Computed values

Sc4TaPN4 in Immm, No. 71; vdW-DF2; volume 13.2 Å³ per atom
RuOsSe4 in P2/m, No. 10, Vac_Os (q = 0), 24 atoms per supercell; r2SCAN meta-GGA; mean outward shift of the defect site's first shell of neighbours 0.036 Å; largest shift of a host atom 0.089 Å
Ag7In6 in R-3m, No. 166; DFT (PBEsol) (remark: without LO-TO splitting); highest zone-center phonon 204 cm⁻¹
Au3Sn2Sb, (110)-oriented slab, thickness: approx. 13 Å, indexing: ordered cell; r2SCAN meta-GGA; work function 4.46 eV
δ-Pd2Al3, Sn_Pd, 1-in-18 replacement; HSE06 hybrid DFT; density of states within about 0.4 eV of the Fermi level 0.178 states/eV per atom
Ca4PdIn in C2/c; HSE06 hybrid DFT (remark: doubtful: it includes the strain energy of another functional's geometry); formation energy -0.47 eV per atom
Zr6VGa2 in P-62m, No. 189; r2SCAN meta-GGA (remark: doubtful: it relaxed to a cell whose proportions differ from the given one's by over 8%); lowest optical phonon at the zone centre (negative if imaginary) 86.81 cm⁻¹
BaPdP(11-20) in P-6m2, No. 187, 6.2 Å thin film; DFT (PBEsol); work function 3.01 eV
LaMn2B2 in Fmmm, No. 69; DFT (PBEsol); lattice constant a 5.201 Å; lattice constant b 5.202 Å; lattice constant c 10.23 Å; density 6.492 g/cm³; mean distance to the nearest neighbour 2.245 Å; mean distance from Mn to its 4 nearest neighbours 2.031 Å
GaAl3P2As2 in Amm2, No. 38, P_Ga (q = 0), 32 atoms per supercell; r2SCAN meta-GGA; mean outward shift of the defect site's first shell of neighbours 0.050 Å; largest shift of a host atom 0.065 Å
Ba3Sr2Ca(100) in Cmmm, No. 65, 16.6 Å thin film; optB88-vdW; calculated band gap 0.00 eV
YNi4GaAl2(10-10) in R-3m, No. 166, 5.8 Å thin film; HSE06 hybrid DFT; calculated band gap 0.00 eV
MnAlB(010) in C2/m, No. 12, 4.4 Å thin film; PET-OMat-S (machine-learned potential); surface energy 2.15 J/m²
AlB2P2Sb in P3m1; PET-OMAD-S (machine-learned potential); bulk modulus 105 GPa
Pt6NiZn2 in Fmmm, No. 69; PET-OMat-S (machine-learned potential); bulk modulus 204 GPa
Ag5Cu4 in Fmm2, (100) surface, 7.8 Å film; DFT (PBEsol); work function 4.48 eV